Simulation summary

DFT (PBEsol) gives Ba at the La position in tetragonal LaScGa2 [P4/mmm, #123] (1 in 8) a substitution energy E_sub of 0.9 eV.
DFT-LDA gives Ga at the Si position in orthorhombic Ca4Al3Si [Pmm2, #25] (1 in 4) (remark: doubtful: it includes the strain energy of another functional's geometry) a substitution energy E_sub of 0.3 eV.
HSE06 hybrid DFT gives Cd substituting for Zn in Zn3Ga5 [R-3m] (1 in 12) (remark: doubtful: it includes the strain energy of another functional's geometry) a substitution energy E_sub of 0.2 eV.
r²SCAN+D3(BJ)-ATM predicts that Na at the Ga position in chalcopyrite CuGaSe2 (1 in 10) (remark: doubtful: it includes the strain energy of another functional's geometry) has a substitution energy E_sub of 0.6 eV.
r2SCAN meta-GGA gives Cl substituting for O (next to 3 Ge) in GeSiO4 [Pmmm] (1 in 32) (remark: doubtful) a substitution energy E_sub of 8.3 eV.
r²SCAN+rVV10 predicts that P at the Se position (site 2 of 2) in orthorhombic Pb8SSe6Te [Cmmm, #65] (1 in 12) has a substitution energy E_sub of 2.0 eV.
DFT (PBEsol) predicts that Ce at the Ti position in ramsdellite TiO2 (1 in 8) has a substitution energy E_sub of 0.3 eV.
DFT (PBEsol) gives Sb at the Te position (site 2 of 3) in orthorhombic Zn3SeTe2 [Pmm2, #25] (1 in 8) a substitution energy E_sub of 1.4 eV.
optB88-vdW predicts that Cs at the Rb position in trigonal RbGaPH [P3m1, #156] (1 in 9) has a substitution energy E_sub of 0.1 eV.
TM gives Pb at the Sn position (site 1 of 2) in monoclinic Cd3Sn4HgTe8 [C2/m, #12] (1 in 8) (remark: doubtful: it includes the strain energy of another functional's geometry) a substitution energy E_sub of 0.0 eV.
r²SCAN+D3(BJ) predicts that Ta at the Al position in CaTi2O4-type MgAl2O4 (1 in 12) (remark: doubtful: it includes the strain energy of another functional's geometry) has a substitution energy E_sub of 5.0 eV.
HSE06 hybrid DFT gives B at the N position (site 1 of 2) in monoclinic YHf2N3 [C2/m, #12] (1 in 15) (remark: doubtful) a substitution energy E_sub of 2.3 eV.
vdW-DF3-opt2 predicts that Pb at the Ca position in hexagonal ordered Ba0.5Ca0.5S [P6_3/mmc, #194] (1 in 8) has a substitution energy E_sub of 3.4 eV.
DFT (PBEsol) predicts that In substituting for Au in PtAu2Zn [P4/mmm] (1 in 16) has a substitution energy E_sub of -0.3 eV.
PET-OMat-S+D3(BJ) (machine-learned potential) predicts that Ni at the Cu position in cubic CuSnSb [F-43m, #216] (1 in 8) has a substitution energy E_sub of -0.6 eV.
r2SCAN meta-GGA gives In at the Sn position (next to 6 Ag and 6 Sn) in trigonal Pd4Ag5Sn3 [P3m1, #156] (1 in 12) a substitution energy E_sub of -0.4 eV.
AM05 predicts that Nb at the Si position in β-Y2Si2O7 (1 in 6) (remark: doubtful: it includes the strain energy of another functional's geometry) has a substitution energy E_sub of 2.6 eV.
BLYP gives Sn at the Al position in orthorhombic Ta5AlSi2 [Fmmm, #69] (1 in 4) (remark: doubtful: it includes the strain energy of another functional's geometry) a substitution energy E_sub of 1.4 eV.
r²SCAN+rVV10 gives Li at the Si position in zincblende Si0.5Ge0.5 [F-43m, #216] (1 in 27) (remark: doubtful) a substitution energy E_sub of 1.8 eV.
r²SCAN+rVV10+SOC predicts that Si at the C position (next to 2 Nb, 2 Ta and 2 Ti) in tetragonal Ti2TaNbC4 [I4/mmm, #139] (1 in 16) has a substitution energy E_sub of 4.1 eV.
r2SCAN meta-GGA gives Sb substituting for Te in Pb2CdSeTe2 [P-3m1] (1 in 8) a substitution energy E_sub of 1.6 eV.
DFT (PBEsol) predicts that La substituting for Y in MgY2Ni9 [C2/m] (1 in 6) has a substitution energy E_sub of 0.5 eV.
DFT (PBEsol) gives Ni at the Fe position in tetragonal FePd6In [P4/mmm, #123] (1 in 4) a substitution energy E_sub of 0.6 eV.
r2SCAN meta-GGA gives As substituting for P in MgNiP [P63/mmc] (1 in 8) a substitution energy E_sub of 0.6 eV.
r2SCAN meta-GGA predicts that B at the Ga position in orthorhombic ordered In0.75Ga0.25As [Amm2, #38] (1 in 4) has a substitution energy E_sub of 2.2 eV.
DFT-LDA predicts that S at the O position (3-fold site) in monoclinic LuBiO4 [C2/c, #15] (1 in 16) (remark: doubtful: it includes the strain energy of another functional's geometry) has a substitution energy E_sub of 3.5 eV.
r²SCAN+D3(BJ)-ATM gives Sn substituting for Ga (site 2 of 2) in Sc3In3Ga2N8 [P2/m] (1 in 4) a substitution energy E_sub of 1.7 eV.
HSE06 hybrid DFT gives Ga at the Al position in orthorhombic AgAlSSe [I2_12_12_1, #24] (1 in 8) (remark: doubtful: it includes the strain energy of another functional's geometry) a substitution energy E_sub of 0.9 eV.
DFT (PBEsol) gives Cd substituting for Zn in PdZnF6 [R-3] (1 in 4) a substitution energy E_sub of 0.5 eV.
PET-MAD-S 1.6 (machine-learned potential) gives Hg substituting for Ga (site 1 of 3) in In4Ga3AlSb8 [Pm] (1 in 6) a substitution energy E_sub of 0.7 eV.
r²SCAN+D3(BJ)-ATM predicts that Y at the Sn position in L12 Pd3Sn [Pm-3m, #221] (1 in 8) has a substitution energy E_sub of -1.3 eV.
DFT (PBEsol) predicts that Sb at the Te position (site 1 of 2) in orthorhombic ordered ZnS0.25Te0.75 [Amm2, #38] (1 in 12) has a substitution energy E_sub of 1.4 eV.